{"compound": "adsorption system of HBr on hydroxylated ZrO2(-111) (monoclinic phase), 4.5 bridging OH nm^-2", "system": "0.75 intact molecules per nm²", "method": "rev-vdW-DF2//r²SCAN+rVV10", "remark": "not checked against measurements; at best metastable, as a reacted form is lower in r2SCAN+rVV10", "adsorption energy (negative if bound) [eV]": -0.36}
{"compound": "TaN", "space_group": "P-6m2", "system": "Ru migration by the vacancy mechanism, on N's site, paired with a vacancy of N", "method": "DFT (r2SCAN)", "Bader charge of Ru (in the lowest state) [e]": -1.45, "magnetic moment of Ru (in the lowest state) [μB]": 0.0, "relaxation volume (in the lowest state) [Å³]": 15.4, "shortest Ru-N distance (in the lowest state) [Å]": 2.23, "shortest Ru-Ta distance (in the lowest state) [Å]": 2.26}
{"compound": "near-interface Si dangling bond (back bonds: 2 Si, 1 O) in a HfO2/SiO2/Si(001) stack", "system": "0.5 Å into the Si from interface 4, the lower (001) face of Si against SiO2, total charge +1, reaction: Si-H + H on an anion → bare Si + H2", "method": "HISS", "remark": "one path at one site in one model; the reactants have a lower arrangement; the same calculation in HSE06 missed its lab check", "energy of the initial state relative to the neutral dangling bond alone, H2 in the gas and a hole at the valence edge of Si [eV]": -0.89}
{"compound": "gas-phase dissociation La(OMe)3⁻ → La(OMe)2 + OCH3⁻", "method": "ωB97M-V//ωB97X-D3(BJ)", "remark": "not checked against measurements", "dissociation energy at 0 K [eV]": 3.50}
{"compound": "zinc-blende SiGe", "space_group": "F-43m, cubic", "system": "V_Si, an ordered alloy, charge -3, spin 1/2, about C2v symmetry, nucleus: Si with 4 Ge at 2.40 to 2.42 Å, 6.32 Å from the atom with the most spin, mean of 2 alike", "method": "PBEsol on HSE06 geometries", "net spin on the atom (in its Voronoi cell) [electrons]": 0.013}
{"compound": "Cu2O(100) with 5.6 bridging OH per nm² (a model of copper's native oxide) versus amorphous SiO2 with 4.1 OH per nm²", "system": "initial uptake of MoCl5 after the inhibitor trimethoxy(propyl)silane (100 Pa; a full layer wherever it stays), precursor at 10 Pa", "method": "transition-state theory on optB88-vdW//r²SCAN+rVV10 (no better than guessing on published processes)", "remark": "r2SCAN+rVV10 missed its lab check on sticking probabilities; first steps on ideal surfaces, not a film's selectivity; one patch of a glass that a learned potential made; the slab has a lower form; this approach missed its lab check on selectivity; uptake on SiO2 may be too low; uptake on oxidised Cu may be too high", "log10 of the uptake rate on oxidised Cu over that on SiO2 (250 °C)": 21.3, "log10 of the uptake rate on oxidised Cu over that on SiO2 (400 °C)": 17.6, "log10 of the uptake rate on oxidised Cu over that on SiO2 (550 °C)": 1.0}
{"compound": "gas-phase ion-pair formation e⁻ + MoO(NMe2)2 → MoO(NMe2)⁺ + NMe2⁻ + e⁻", "method": "ωB97M-V//ωB97X-D3(BJ)", "remark": "not checked against measurements", "thermochemical threshold energy at 0 K [eV]": 9.93}
{"compound": "trimethylsilylated amorphous SiO2 (2.1 OSi(CH3)3 nm⁻², 2.1 OH nm⁻²)", "system": "etch step (*O)3Si(OSi(CH3)3) + HF(g) → (*O)3SiF + Si(CH3)3(OH)(g) (HF replacing OSi(CH3)3), four-coordinate Si site, Si-O = 1.59/1.61/1.65/1.65 Å in the initial state, 1.59 Å bond dissociates, 1.45 nm² periodic cell", "method": "r²SCAN+rVV10", "remark": "not checked against measurements; one patch of a glass that a learned potential made; one site of one small amorphous model", "adsorption energy before reaction (negative if bound) [eV]": -0.50, "reaction energy (from the separated reactants to the separated products) [eV]": 0.10, "reaction energy (from the separated reactants to the adsorbed products, before desorption) [eV]": -0.43, "desorption energy of the gaseous product [eV]": 0.53}